Calculated properties

1. (110)-oriented CrB4 surface (#71), 4.9 Å film: DFT-PBEsol specific surface energy 2.7 J m-2
2. In2GaAsP2 (#9): PBE+D3 me* 0.05 m₀
3. Ti2TaAl5 (P4/mmm), neutral Al vacancy (next to 8 Al and 4 Ti), 32-atom cell, from the pure elements: DFT-PBEsol defect formation enthalpy ΔHf 2.1 eV
4. MoGeSi (I4mm), Sn substituting for Si, 1 in 9: DFT (LDA) density of electronic states g(E) within roughly 0.4 eV on either side of the Fermi level 0.194 states/eV per atom